tetragonal TiIr2Zn [P4/mmm] by GGA-PBEsol -> formation enthalpy -0.64 eV atom⁻¹
hexagonal Ba2PdAuP2 [P-6m2], at a pressure of 6 GPa by r2SCAN meta-GGA -> lowest ω_opt(Γ) (< 0 if imaginary) 71.99 cm⁻¹
tetragonal ZnZr2Sn [I4/mmm] by r²SCAN+SOC -> average volume per atom 20.2 Å3/atom
trigonal Sr2SCl2 [P-3m1] by rev-vdW-DF2 -> c33 20.01 GPa, c44 22.94 GPa, ν_VRH 0.284
rhombohedral V6Mo [R-3] by MACE-MPA-0 (machine-learned potential) -> lowest ω_opt(Γ) (< 0 if imaginary) 157.6 cm⁻¹
orthorhombic RaAlInTe4 [I222], -1.2% uniaxial strain parallel to [100] by PET-MAD-S 1.6 (machine-learned potential) (remark: without LO-TO splitting) -> top zone-centre optical mode 303 cm⁻¹
Cu2GaScTe4 [I-4], on the lattice of Cu2GaAlTe4 by HSE06 hybrid DFT -> calculated E_g 1.48 eV
rhombohedral HgZn4Te5 [R3m], +1.5% uniaxial strain parallel to [1-100] by Stillinger-Weber (force field) (remark: without LO-TO splitting) -> top zone-centre optical mode 274 cm⁻¹
hexagonal NaBrF2 [P6_3/mmc] by DFT-LDA -> average electron effective mass 0.75 m0
trigonal Zr3S2Se4 [P-3m1] by PET-MAD-S 1.6+D3(BJ) (machine-learned potential) (remark: without LO-TO splitting) -> top zone-centre optical mode 323 cm⁻¹
KRuF6 [R-3] by AM05 (remark: doubtful: it relaxed to a cell whose proportions differ from the given one's by over 8%) -> largest atomic spin magnetic moment 1.962 μ_B
Sc2GeO5 [Cmc21] by HSE06 hybrid DFT -> lowest ω_opt(Γ) (< 0 if imaginary) 67.41 cm⁻¹